Calculated properties

PET-OMat-S (machine-learned potential) run on (010) Zr₂CN surface in C2/m, monoclinic, 8.2 Å thick finished: surface energy = 2.74 J/m2
DFT-LDA run on (101̄0) hexagonal close-packed ruthenium surface, 7.0 Å thick finished: surface energy = 3.55 J/m2
DFT (PBE) run on (001) orthorhombic strontium zirconate surface in Pnma, orthorhombic, 8.6 Å thick (remark: doubtful: it includes the strain energy of another functional's geometry) finished: surface energy = 1.19 J/m2
PBE+D3(BJ) run on BaCu in P63/mmc, (10-10) surface, 11.6 Å film (remark: doubtful: it includes the strain energy of another functional's geometry) finished: surface energy = 0.73 J/m2
DFT (PBEsol) run on VCo3 in I4/mmm, (100) surface, 6.9 Å film (remark: doubtful) finished: surface energy = 3.25 J/m2
PBE+D3(BJ) run on K4OI2 in I4/mmm, (100) surface, 13.4 Å film (remark: doubtful: it includes the strain energy of another functional's geometry) finished: surface energy = 0.33 J/m2
DFT (PBEsol) run on Ga2AlSb3 in C2221, (110) surface, 5.8 Å film finished: surface energy = 0.70 J/m2
WC run on ZrNi4As2 in P42/mnm, (001) surface, 3.7 Å film (remark: doubtful: it includes the strain energy of another functional's geometry) finished: surface energy = 1.83 J/m2
PBE+D3 run on (101̄1) tin triphosphide surface in R3̄m, rhombohedral, 16.3 Å thick (remark: doubtful: it includes the strain energy of another functional's geometry) finished: surface energy = 0.57 J/m2
MACE-MPA-0 (machine-learned potential) run on (110) NbW₄ surface in I4/mmm, tetragonal, 4.5 Å thick finished: surface energy = 2.95 J/m2
CHGNet 0.3.0 (machine-learned potential) run on NiPt in R-3m, (11-20) surface, 6.7 Å film finished: surface energy = 1.48 J/m2
DFT (PBE) run on (0001) beta-molybdenum disilicide surface in P6₂22, hexagonal, 6.6 Å thick finished: surface energy = 2.05 J/m2